DFT results

| crystal | symmetry | theory | enthalpy of formation [eV atom⁻¹] |
|---|---|---|---|
| TaTiSb | P4/nmm | PET-MAD-S 1.6 (machine-learned potential) | -0.1 |
| Ga₂Al₂BAs₅ | R3m, #160 | PET-OMat-S (machine-learned potential) | -0.2 |